Computed values

[RPBE//r²SCAN+rVV10] α-AlF3(01-12), six-coordinated site, ligand transfer F* + HCl → Cl* + HF, which hands Cl to a top Al atom (originally bonded to 6 F), A = 1.92 nm² per surface cell (remark: r2SCAN+rVV10 missed its lab check on barriers; a higher saddle may lie on the way; a lower path may exist; the barrier may be largely the molecule's release from another site; the saddle may be that of another motion): activation barrier (from the adsorbed state) = 0.98 eV, transition-state energy (relative to the separated reactants) = 0.61 eV, reverse barrier (from the adsorbed products) = 1.01 eV, overall barrier (largest rise from any state to a later one, desorption included) = 0.98 eV
[HSE06-D3(BJ)//r²SCAN+rVV10] (2×1)-reconstructed Si(100) carrying one H on every dimer atom, etch step (*Si)2(*SiH)Si(OH) + H2O(g) + H2O(g) → (*Si)(*SiH)Si(OH)2 + *SiH + H2O(g) (H2O breaking the Si-Si back bond, with a second H2O as the proton's relay), A = 1.18 nm² per surface cell (remark: r2SCAN+rVV10 missed its lab check on barriers): activation barrier (from the adsorbed state) = 1.76 eV, transition-state energy (relative to the separated reactants) = 0.87 eV, reverse barrier (from the adsorbed products) = 1.45 eV